First-principles data

- alpha-Al2O3 (R-3c), Zn on Al's site next to interstitial H, charge +2, spin 1, about C1 symmetry, nucleus: O with 3 Al at 1.91 to 2.00 Å, with the most spin: HSE06 isotropic ¹⁷O hyperfine coupling a -27.5 MHz, axial ¹⁷O hyperfine coupling b (A∥ = a + 2b) -60.8 MHz, quadrupole coupling eQVzz/h of ¹⁷O -12.7 MHz, field-gradient asymmetry η 0.14, net spin on the atom (in its Voronoi cell) 0.804 electrons, net s spin on the atom (in its PAW sphere) 0.013 electrons
- baddeleyite-type hafnium(IV) oxide, C_O–S_O, charge +1, spin 1/2, on the O site with 3 Hf at a mean 2.08 Å and the O site with 3 Hf at a mean 2.08 Å, about C1 symmetry, nucleus: O with 3 Hf at 2.04 to 2.27 Å, 2.71 Å from the atom with the most spin: PBEsol on HSE06 geometries isotropic ¹⁷O hyperfine coupling a -5.36 MHz, axial ¹⁷O hyperfine coupling b (A∥ = a + 2b) -5.23 MHz, quadrupole coupling eQVzz/h of ¹⁷O 0.75 MHz, net spin on the atom (in its Voronoi cell) 0.037 electrons
- monoclinic ZrO2 (P21/c), Ga on Zr's site next to Nb on Zr's site, charge -1, spin 1/2, about C1 symmetry, nucleus: O with 1 Nb at 1.99 Å, 1 Zr at 2.03 Å and 1 Ga at 2.09 Å, 1.99 Å from the atom with the most spin: HSE06 isotropic ¹⁷O hyperfine coupling a 3.61 MHz, axial ¹⁷O hyperfine coupling b (A∥ = a + 2b) -2.75 MHz, quadrupole coupling eQVzz/h of ¹⁷O 1.22 MHz, field-gradient asymmetry η 0.71, net spin on the atom (in its Voronoi cell) 0.023 electrons, net s spin on the atom (in its PAW sphere) -0.001 electrons